DFT results

Within PET-OMat-S (machine-learned potential), CuZnGaSe3 (Cc, no. 9) is found to have a bulk modulus of 58 GPa.